Within HISS, a neutral silicon interstitial in Ge₅Si₄C (Cm) (supercell size: 30 atoms) is found to have a near-Fermi-level density of states (DOS, window half-width ≈ 0.4 eV) of 0.059 states/eV per atom.